At the RPBE//rev-vdW-DF2 level, the reaction Ru(CH2CHCHCH2)(PhEt)(g) + 14/5 N2H4(g) → Ru(s) + 4/5 PhEt(g) + 28/5 HCN(g) + 34/5 H2(g) (PhEt: ethylbenzene) (remark: this method missed its lab check, putting depositions too far uphill) shows a reaction energy (electronic) of 4.45 eV, a free energy change of the reaction at 200 °C, 1 bar of each gas of -3.74 eV, a free energy change of the reaction at 300 °C, 1 bar of each gas of -5.07 eV and a free energy change of the reaction at 400 °C, 1 bar of each gas of -6.41 eV.

At the rev-vdW-DF2 level, the reaction Ta(CH3)3Cl2(g) + 5 SiH2I2(g) → TaSi2(s) + 5/2 SiI4(g) + 1/2 SiCl2(g) + 3 H2(g) + 3 CH4(g) + HCl(g) (remark: this method missed its lab check, putting depositions too far uphill) shows a reaction energy (electronic) of -2.76 eV, a free energy change of the reaction at 200 °C, 1 bar of each gas of -4.22 eV, a free energy change of the reaction at 300 °C, 1 bar of each gas of -4.54 eV and a free energy change of the reaction at 400 °C, 1 bar of each gas of -4.85 eV.

At the optB88-vdW//rev-vdW-DF2 level, the reaction IrH(PF3)4(g) + 5 AlH3(N(CH3)3)(g) → IrAl(s) + 4 AlF3(g) + 5 N(CH3)3(g) + 2 H2(g) + 4 PH3(g) (remark: this method missed its lab check, putting depositions too far uphill) shows a reaction energy (electronic) of -8.89 eV, a free energy change of the reaction at 200 °C, 1 bar of each gas of -15.59 eV, a free energy change of the reaction at 300 °C, 1 bar of each gas of -16.90 eV and a free energy change of the reaction at 400 °C, 1 bar of each gas of -18.21 eV.

At the optB88-vdW//rev-vdW-DF2 level, the reaction Rh(C2H4)2Cp(g) + 2 Al(C2H5)3(g) → RhAl(s) + Al(C2H5)2Cp(g) + 5 C2H4(g) + C2H6(g) + H2(g) (remark: this method missed its lab check, putting depositions too far uphill) shows a reaction energy (electronic) of -0.20 eV, a free energy change of the reaction at 200 °C, 1 bar of each gas of -3.77 eV, a free energy change of the reaction at 300 °C, 1 bar of each gas of -4.43 eV and a free energy change of the reaction at 400 °C, 1 bar of each gas of -5.07 eV.